First-principles data

amorphous indium gallium zinc oxide with an atomic ratio of In:Ga:Zn = 2:1:3, O atom (bonded to 1 In and 3 Zn; 3.38 Å from the defect) at an O vacancy holding one H (charge -1; as H on metal; the missing O was bonded to 2 In and 2 Zn; nearest metals Zn at 1.7 Å, In at 1.8 Å, Zn at 2.0 Å, In at 2.4 Å and In at 3.5 Å) by DFT (r2SCAN) (remark: not checked against measurements; a learned potential made the glass; it may ionize in a larger cell; metals trap two of the electrons, and in HSE06 such forms are almost never as stable as charge +1; without the cell's charged background, about 0.2 eV higher per unit of positive charge; with the core hole its sign may differ) => initial-state ΔBE(O 1s) vs. the O mean in the defect-free film 0.16 eV, initial-state O 1s core-level binding energy shift relative to the same atom in the defect-free structure 0.10 eV
amorphous Ga-Zn oxide (Ga:Zn = 5:1), O atom (bonded to 2 Ga and 1 Zn; 2.89 Å from the defect) at interstitial H (charge -1; as H on metal; nearest metals Ga at 1.7 Å, Zn at 1.7 Å, Ga at 3.0 Å, Ga at 3.1 Å and Ga at 3.2 Å) by DFT (r2SCAN) (remark: not checked against measurements; a learned potential made the glass; usually not the lowest form at this charge; includes a lasting rearrangement of the glass; without the cell's charged background, about 0.2 eV higher per unit of positive charge; with the core hole its sign may differ) => initial-state ΔBE(O 1s) vs. the O mean in the defect-free film -0.14 eV, initial-state O 1s core-level binding energy shift relative to the same atom in the defect-free structure -0.18 eV
a-GaZnO (Ga:Zn = 1:5), O atom (bonded to 4 Zn; 2.73 Å from the defect) at interstitial H (charge +1; as a hydroxyl; nearest metals Zn at 2.3 Å, Zn at 2.3 Å, Zn at 2.4 Å, Zn at 2.6 Å and Zn at 2.9 Å) by DFT (r2SCAN) (remark: not checked against measurements; a learned potential made the glass; without the cell's charged background, about 0.2 eV higher per unit of positive charge; with the core hole its sign may differ) => initial-state ΔBE(O 1s) vs. the O mean in the defect-free film 0.14 eV, initial-state O 1s core-level binding energy shift relative to the same atom in the defect-free structure 0.15 eV
amorphous In-Zn oxide (In:Zn = 5:1), O atom (bonded to 3 In and 1 Zn; 3.35 Å from the defect) at an O vacancy (charge +2; the missing O was bonded to 4 In; nearest metals In at 2.1 Å, In at 2.4 Å, In at 2.6 Å, In at 3.1 Å and In at 3.1 Å) by DFT (r2SCAN) (remark: not checked against measurements; a learned potential made the glass; without the cell's charged background, about 0.2 eV higher per unit of positive charge; with the core hole its sign may differ) => initial-state ΔBE(O 1s) vs. the O mean in the defect-free film 0.11 eV, initial-state O 1s core-level binding energy shift relative to the same atom in the defect-free structure 0.02 eV
amorphous indium gallium zinc oxide with an atomic ratio of In:Ga:Zn = 10:1:1, O atom (bonded to 3 In and 1 Zn; 3.65 Å from the defect) at an O vacancy holding two H (charge +2; as one H on metal and a hydroxyl; the missing O was bonded to 2 In and 1 Ga; nearest metals Ga at 1.8 Å, In at 2.0 Å, In at 2.3 Å, In at 3.2 Å and In at 3.5 Å) by DFT (r2SCAN) (remark: not checked against measurements; a learned potential made the glass; without the cell's charged background, about 0.2 eV higher per unit of positive charge; with the core hole its sign may differ) => initial-state ΔBE(O 1s) vs. the O mean in the defect-free film -0.01 eV, initial-state O 1s core-level binding energy shift relative to the same atom in the defect-free structure 0.06 eV
a-InGaO (In:Ga = 1:2), O atom (bonded to 1 In and 2 Ga; 3.42 Å from the defect) at an O vacancy (charge 0; the missing O was bonded to 2 In and 1 Ga; nearest metals In at 1.8 Å, Ga at 1.8 Å, In at 2.5 Å, Ga at 3.6 Å and Ga at 3.6 Å) by DFT (r2SCAN) (remark: not checked against measurements; a learned potential made the glass; with the core hole its sign may differ) => initial-state ΔBE(O 1s) vs. the O mean in the defect-free film -0.63 eV, initial-state O 1s core-level binding energy shift relative to the same atom in the defect-free structure 0.01 eV
a-InGaO (In:Ga = 1:5), O atom (bonded to 1 In and 2 Ga; 3.41 Å from the defect) at interstitial H (charge -1; as H on metal; nearest metals Ga at 1.6 Å, In at 2.0 Å, In at 3.3 Å, Ga at 3.4 Å and Ga at 3.5 Å) by DFT (r2SCAN) (remark: not checked against measurements; a learned potential made the glass; usually not the lowest form at this charge; without the cell's charged background, about 0.2 eV higher per unit of positive charge; with the core hole its sign may differ) => initial-state ΔBE(O 1s) vs. the O mean in the defect-free film 0.15 eV, initial-state O 1s core-level binding energy shift relative to the same atom in the defect-free structure -0.13 eV
amorphous indium gallium zinc oxide with an atomic ratio of In:Ga:Zn = 2:3:1, O atom (bonded to 2 In and 2 Ga; 3.07 Å from the defect) at interstitial H (charge +1; as a hydroxyl; nearest metals Ga at 2.5 Å, In at 2.6 Å, Ga at 2.7 Å, In at 2.9 Å and Ga at 2.9 Å) by DFT (r2SCAN) (remark: not checked against measurements; a learned potential made the glass; without the cell's charged background, about 0.2 eV higher per unit of positive charge; with the core hole its sign may differ) => initial-state ΔBE(O 1s) vs. the O mean in the defect-free film 0.16 eV, initial-state O 1s core-level binding energy shift relative to the same atom in the defect-free structure 0.13 eV
a-In2O3, O atom (bonded to 3 In; 1.61 Å from the defect) at interstitial H (charge +1; as a hydroxyl; nearest metals In at 2.5 Å, In at 2.6 Å, In at 2.7 Å, In at 2.8 Å and In at 2.9 Å) by DFT (r2SCAN) (remark: not checked against measurements; a learned potential made the glass; without the cell's charged background, about 0.2 eV higher per unit of positive charge; with the core hole its sign may differ) => initial-state ΔBE(O 1s) vs. the O mean in the defect-free film 0.22 eV, initial-state O 1s core-level binding energy shift relative to the same atom in the defect-free structure 0.48 eV
amorphous indium gallium zinc oxide with an atomic ratio of In:Ga:Zn = 1:3:6, O atom (bonded to 4 Zn; 2.89 Å from the defect) at an O vacancy holding one H (charge +1; as H on metal; the missing O was bonded to 1 In, 1 Ga and 2 Zn; nearest metals Zn at 1.9 Å, Zn at 2.0 Å, Ga at 2.4 Å, In at 2.4 Å and Zn at 2.9 Å) by DFT (r2SCAN) (remark: not checked against measurements; a learned potential made the glass; without the cell's charged background, about 0.2 eV higher per unit of positive charge; with the core hole its sign may differ) => initial-state ΔBE(O 1s) vs. the O mean in the defect-free film 0.34 eV, initial-state O 1s core-level binding energy shift relative to the same atom in the defect-free structure 0.07 eV
a-GaZnO (Ga:Zn = 2:1), O atom (bonded to 3 Ga; to 2 Ga and 1 Zn without the defect; 1.69 Å from the defect) at an O vacancy (charge +2; the missing O was bonded to 2 Ga and 1 Zn; nearest metals Ga at 1.9 Å, Ga at 2.0 Å, Zn at 2.0 Å, Zn at 3.2 Å and Ga at 3.3 Å) by DFT (r2SCAN) (remark: not checked against measurements; a learned potential made the glass; includes a lasting rearrangement of the glass; without the cell's charged background, about 0.2 eV higher per unit of positive charge; with the core hole its sign may differ) => initial-state ΔBE(O 1s) vs. the O mean in the defect-free film 0.12 eV, initial-state O 1s core-level binding energy shift relative to the same atom in the defect-free structure 0.39 eV
a-Ga2O3, O atom (bonded to 3 Ga; 2.74 Å from the defect) at interstitial H (charge -1; as a hydroxyl; nearest metals Ga at 2.4 Å, Ga at 2.5 Å, Ga at 2.8 Å, Ga at 3.0 Å and Ga at 3.0 Å) by DFT (r2SCAN) (remark: not checked against measurements; a learned potential made the glass; metals trap two of the electrons; includes a lasting rearrangement of the glass; without the cell's charged background, about 0.2 eV higher per unit of positive charge; with the core hole its sign may differ) => initial-state ΔBE(O 1s) vs. the O mean in the defect-free film 0.06 eV, initial-state O 1s core-level binding energy shift relative to the same atom in the defect-free structure -0.45 eV
amorphous In-Zn oxide (In:Zn = 2:1), O atom (bonded to 3 In and 1 Zn; 2.88 Å from the defect) at an O vacancy (charge 0; the missing O was bonded to 3 In; nearest metals In at 1.6 Å, In at 2.0 Å, In at 2.4 Å, Zn at 3.1 Å and In at 3.5 Å) by DFT (r2SCAN) (remark: not checked against measurements; a learned potential made the glass; with the core hole its sign may differ) => initial-state ΔBE(O 1s) vs. the O mean in the defect-free film 0.69 eV, initial-state O 1s core-level binding energy shift relative to the same atom in the defect-free structure 0.25 eV
amorphous indium gallium zinc oxide with an atomic ratio of In:Ga:Zn = 3:2:1, O atom (bonded to 2 In, 1 Ga and 1 Zn; 3.08 Å from the defect) at an O vacancy (charge +2; the missing O was bonded to 2 In, 1 Ga and 1 Zn; nearest metals In at 2.3 Å, In at 2.3 Å, Ga at 2.3 Å, Zn at 2.4 Å and Ga at 3.6 Å) by DFT (r2SCAN) (remark: not checked against measurements; a learned potential made the glass; includes a lasting rearrangement of the glass; without the cell's charged background, about 0.2 eV higher per unit of positive charge; with the core hole its sign may differ) => initial-state ΔBE(O 1s) vs. the O mean in the defect-free film 0.44 eV, initial-state O 1s core-level binding energy shift relative to the same atom in the defect-free structure 0.26 eV
a-InGaO (In:Ga = 1:1), O atom (bonded to 2 In and 1 Ga; 2.62 Å from the defect) at an O vacancy holding one H (charge +1; as H on metal; the missing O was bonded to 1 In and 2 Ga; nearest metals Ga at 1.9 Å, In at 2.3 Å, Ga at 2.8 Å, In at 3.5 Å and In at 3.6 Å) by DFT (r2SCAN) (remark: not checked against measurements; a learned potential made the glass; without the cell's charged background, about 0.2 eV higher per unit of positive charge; with the core hole its sign may differ) => initial-state ΔBE(O 1s) vs. the O mean in the defect-free film -0.49 eV, initial-state O 1s core-level binding energy shift relative to the same atom in the defect-free structure 0.04 eV
amorphous indium gallium zinc oxide with an atomic ratio of In:Ga:Zn = 5:1:6, O atom (bonded to 2 In and 2 Zn; to 1 In and 3 Zn without the defect; 2.58 Å from the defect) at an O vacancy holding one H (charge +1; as H on metal; the missing O was bonded to 1 In and 2 Zn; nearest metals Zn at 1.9 Å, Zn at 2.0 Å, In at 2.3 Å, Zn at 2.8 Å and Zn at 3.1 Å) by DFT (r2SCAN) (remark: not checked against measurements; a learned potential made the glass; includes a lasting rearrangement of the glass; without the cell's charged background, about 0.2 eV higher per unit of positive charge; with the core hole its sign may differ) => initial-state ΔBE(O 1s) vs. the O mean in the defect-free film 0.00 eV, initial-state O 1s core-level binding energy shift relative to the same atom in the defect-free structure 0.07 eV
amorphous indium gallium zinc oxide with an atomic ratio of In:Ga:Zn = 1:1:2, O atom (neighbours Ga at 1.83 Å (which has 4 O), Ga at 1.85 Å (4 O), Zn at 2.14 Å (4 O); 3.19 Å from the defect) at an O vacancy (charge 0; the missing O was bonded to 1 In and 2 Zn; nearest metals Zn at 1.9 Å, Zn at 2.0 Å, Ga at 2.7 Å, In at 2.7 Å and Zn at 3.5 Å) by DFT (r2SCAN) (remark: not checked against measurements; a learned potential made the glass; with the core hole its sign may differ) => initial-state ΔBE(O 1s) vs. the O mean in the defect-free film 0.20 eV, initial-state O 1s core-level binding energy shift relative to the same atom in the defect-free structure 0.64 eV
amorphous In-Ga-Zn oxide (In:Ga:Zn = 1:4:1), O atom (bonded to 3 Ga and 1 Zn; 3.76 Å from the defect) at interstitial H (charge -1; as H on metal; nearest metals Zn at 1.8 Å, In at 1.9 Å, Ga at 2.9 Å, Zn at 2.9 Å and In at 3.1 Å) by DFT (r2SCAN) (remark: not checked against measurements; a learned potential made the glass; usually not the lowest form at this charge; without the cell's charged background, about 0.2 eV higher per unit of positive charge; with the core hole its sign may differ) => initial-state ΔBE(O 1s) vs. the O mean in the defect-free film -0.06 eV, initial-state O 1s core-level binding energy shift relative to the same atom in the defect-free structure 0.10 eV
amorphous In-Ga-Zn oxide (In:Ga:Zn = 2:1:2), O atom (bonded to 3 In and 1 Ga; 3.98 Å from the defect) at interstitial H (charge +1; as a hydroxyl; nearest metals In at 2.5 Å, In at 2.5 Å, In at 2.7 Å, Zn at 3.0 Å and In at 3.3 Å) by DFT (r2SCAN) (remark: not checked against measurements; a learned potential made the glass; without the cell's charged background, about 0.2 eV higher per unit of positive charge; with the core hole its sign may differ) => initial-state ΔBE(O 1s) vs. the O mean in the defect-free film -0.07 eV, initial-state O 1s core-level binding energy shift relative to the same atom in the defect-free structure 0.11 eV
amorphous indium gallium zinc oxide with an atomic ratio of In:Ga:Zn = 3:1:1, O atom (bonded to 2 In and 1 Zn; to 3 In and 1 Zn without the defect; 1.45 Å from the defect) at interstitial H (charge +1; as a hydroxyl; nearest metals In at 2.5 Å, Ga at 2.6 Å, Zn at 2.6 Å, In at 2.6 Å and In at 2.7 Å) by DFT (r2SCAN) (remark: not checked against measurements; a learned potential made the glass; without the cell's charged background, about 0.2 eV higher per unit of positive charge; with the core hole its sign may differ) => initial-state ΔBE(O 1s) vs. the O mean in the defect-free film 0.24 eV, initial-state O 1s core-level binding energy shift relative to the same atom in the defect-free structure 0.35 eV
amorphous In-Ga-Zn oxide (In:Ga:Zn = 1:2:1), O atom (bonded to 1 In and 2 Ga; 3.32 Å from the defect) at an O vacancy (charge +2; the missing O was bonded to 1 In, 2 Ga and 1 Zn; nearest metals In at 2.2 Å, Ga at 2.3 Å, Ga at 2.3 Å, Zn at 2.4 Å and Ga at 3.2 Å) by DFT (r2SCAN) (remark: not checked against measurements; a learned potential made the glass; includes a lasting rearrangement of the glass; without the cell's charged background, about 0.2 eV higher per unit of positive charge; with the core hole its sign may differ) => initial-state ΔBE(O 1s) vs. the O mean in the defect-free film 0.12 eV, initial-state O 1s core-level binding energy shift relative to the same atom in the defect-free structure -0.33 eV
amorphous indium gallium zinc oxide with an atomic ratio of In:Ga:Zn = 3:1:2, O atom (bonded to 2 In, 1 Ga and 1 Zn; 3.43 Å from the defect) at an O vacancy holding two H (charge +2; as one H on metal and a hydroxyl; the missing O was bonded to 4 In; nearest metals In at 2.1 Å, In at 2.3 Å, In at 2.3 Å, In at 2.6 Å and Ga at 3.5 Å) by DFT (r2SCAN) (remark: not checked against measurements; a learned potential made the glass; without the cell's charged background, about 0.2 eV higher per unit of positive charge; with the core hole its sign may differ) => initial-state ΔBE(O 1s) vs. the O mean in the defect-free film 0.68 eV, initial-state O 1s core-level binding energy shift relative to the same atom in the defect-free structure 0.01 eV
a-GaZnO (Ga:Zn = 1:2), O atom (bonded to 1 Ga and 3 Zn; 3.38 Å from the defect) at an O vacancy (charge 0; the missing O was bonded to 4 Zn; nearest metals Zn at 1.4 Å, Zn at 1.4 Å, Zn at 1.7 Å, Zn at 3.1 Å and Zn at 3.4 Å) by DFT (r2SCAN) (remark: not checked against measurements; a learned potential made the glass; with the core hole its sign may differ) => initial-state ΔBE(O 1s) vs. the O mean in the defect-free film 0.18 eV, initial-state O 1s core-level binding energy shift relative to the same atom in the defect-free structure -0.24 eV
low-density amorphous structure of InGaZnO4 at 4.75 grams per cubic centimetre, O atom (bonded to 3 In; 2.54 Å from the defect) at an O vacancy (charge 0; the missing O was bonded to 2 In and 1 Ga; nearest metals Ga at 1.4 Å, In at 2.0 Å, In at 2.0 Å, Ga at 3.1 Å and Zn at 3.1 Å) by DFT (r2SCAN) (remark: not checked against measurements; a learned potential made the glass; with the core hole its sign may differ) => initial-state ΔBE(O 1s) vs. the O mean in the defect-free film -0.11 eV, initial-state O 1s core-level binding energy shift relative to the same atom in the defect-free structure 0.10 eV